Computed values

- ScInAsCl (space group No. 160), in the InGaAsCl lattice: rev-vdW-DF2 (remark: doubtful) mh* (harmonic average over directions) 2.372 mₑ
- MoW₃S₃Se₅ (space group No. 156), biaxial ε∥ = -1.2%, (0001) plane: PBE+D3(BJ) mh* (harmonic average over directions) 1.263 mₑ, strain energy Es 4.647 meV atom⁻¹, half-trace of the in-plane stress tensor (compression negative) -3.217 GPa
- Rb₅PH₂ (space group No. 123): PBE+D3 mh* (harmonic average over directions) 0.993 mₑ
- MgO (space group No. 225), +1.5% strain applied along the [111] axis: PBEsol+D3(BJ) mh* (harmonic average over directions) 0.843 mₑ, strain energy Es 2.216 meV atom⁻¹, uniaxial stress (+ tensile, − compressive) 5.084 GPa
- InAl₃N₄ (space group No. 221): WC (remark: doubtful) mh* (harmonic average over directions) 0.411 mₑ
- GaScGeSiO₇ (space group No. 1): DFT (PBEsol) (remark: doubtful) mh* (harmonic average over directions) 2.934 mₑ
- TiSiO₄ (space group No. 13), pressure: 4 GPa: rVV10 (remark: doubtful) mh* (harmonic average over directions) 1.649 mₑ
- γ-Sn₃N₄: GLLB-SC (remark: doubtful) mh* (harmonic average over directions) 0.912 mₑ
- Li₆O₂ClBr (space group No. 123), biaxial ε∥ = -2%, (001) plane: DFT (PBEsol) mh* (harmonic average over directions) 1.099 mₑ, strain energy Es 3.354 meV atom⁻¹, half-trace of the in-plane stress tensor (compression negative) -2.357 GPa
- GaTe, nanosheet, biaxially strained in plane by -2%: DFT-LDA mh* (harmonic average over directions) 0.179 mₑ
- cubic SrF2 (space group Fm-3m): DFT (PBE) (remark: doubtful) mh* (harmonic average over directions) 2.267 mₑ
- BeBrCl (space group No. 55), -1% strain applied along the [001] axis: r2SCAN+rVV10 mh* (harmonic average over directions) 1.957 mₑ, strain energy Es 0.543 meV atom⁻¹, uniaxial stress (+ tensile, − compressive) -0.601 GPa
- ZnSnS₂ (space group No. 160): DFT-LDA mh* (harmonic average over directions) 0.442 mₑ
- CdCl2, sheet: rSCAN (remark: doubtful) mh* (harmonic average over directions) 1.123 mₑ
- NbNaSe₂ (space group No. 194): DFT (PBE) mh* (harmonic average over directions) 0.774 mₑ
- Sc₂O₃ (space group No. 164): DFT (PBEsol) (remark: doubtful) mh* (harmonic average over directions) 0.796 mₑ